DFT results

| Compound | Space group | Case | Functional | Result | experiment |
|---|---|---|---|---|---|
| Sr3WO4F4 | P-43m | - | r²SCAN | density 5.14 g/cm³; energy above competing phases 32 meV/atom; cohesive energy 5.89 eV/atom | - |
| ThZnSi | P-6m2 | - | GGA-PBEsol | density 8.83 g/cm³; states at Fermi level 0.19 per eV per atom | - |
| CaNiZnGe2 | I-4m2 | - | r²SCAN | density 5.93 g/cm³; energy above competing phases 18 meV/atom; cohesive energy 3.65 eV/atom; states at Fermi level 0.40 per eV per atom | - |
| Pd6S | P-31c, No. 163 | - | r²SCAN+rVV10 | density 10.54 g/cm³; energy above competing phases 12 meV/atom; cohesive energy 4.40 eV/atom; states at Fermi level 0.58 per eV per atom | - |
| BiPO4 | C2, No. 5 | - | GGA-PBEsol | density 6.38 g/cm³ | BiPO4 (P21/m): density 6.323 g/cm³ |
| VCr2C2 | Cmcm, No. 63 | - | r²SCAN | density 6.18 g/cm³; energy above competing phases 78 meV/atom; states at Fermi level 0.60 per eV per atom | - |
| Ba2Rh3Cd | R-3m, No. 166 | - | r²SCAN | density 8.91 g/cm³; energy above competing phases 12 meV/atom; cohesive energy 3.81 eV/atom; states at Fermi level 0.48 per eV per atom | - |
| RbSeO2F | P31 | no spin | r²SCAN | density 3.96 g/cm³; cohesive energy 3.63 eV/atom | - |